Ru3Co2 (No. 139), under uniaxial strain of +2.4% in the [001] direction; HSE06 hybrid DFT (remark: doubtful: the cells may be in different spin or electronic states, so their differences needn't come from the stated change); density of electronic states g(E) within roughly 0.2 eV on either side of the Fermi level 0.517 states/eV per atom; spin polarization near the Fermi level 7.04 %; maximum local spin moment 2.128 μ_B
NbRu5NiAl5 (No. 119); SevenNet-l3i5 (machine-learned potential); cell volume per atom 13.9 Å3/atom
PdNiSn2 (P4mm); LAK; density of electronic states g(E) within roughly 0.2 eV on either side of the Fermi level 0.337 states/eV per atom; average Fermi velocity 6.744 10⁵ m/s
Ta5CoSi2 (No. 115), using the V5CoSi2 cell parameters; r2SCAN meta-GGA; density of electronic states g(E) within roughly 0.2 eV on either side of the Fermi level 0.454 states/eV per atom; GH 197.7 GPa; isotropic Young's modulus in the Voigt–Reuss–Hill (VRH) scheme 525.5 GPa; C11 895.3 GPa; C12 334.7 GPa; C13 310.7 GPa
MnFe2PtNi2 (No. 99), (001) biaxial strain, ε = +2%; PBEsol+SOC (remark: doubtful); net spin moment 0.00 Bohr magnetons per atom
Ti4CuAl5 (No. 123); EAM (force field); GH 25.76 GPa; isotropic Young's modulus in the Voigt–Reuss–Hill (VRH) scheme 69.28 GPa; C11 145.8 GPa; C12 45.64 GPa; C13 60.32 GPa; C33 75.49 GPa
NiPtO4 (No. 164), under uniaxial strain of -2% in the [0001] direction; r²SCAN+rVV10; a-axis lattice constant 2.968 Å; c lattice constant 24.64 Å; density 8.421 g/cc; mean nearest-neighbour distance 1.958 Å; minimum first-shell coordination distance d_min of Pt 1.999 Å; longest center-to-vertex distance in the Pt coordination polyhedron 2.000 Å
ZrMn2Ga3 (No. 123); MACE-MPA-0 (machine-learned potential) (remark: doubtful: it relaxed to a cell whose proportions differ from the given one's by over 8%); Debye temperature (elastic) 263.6 K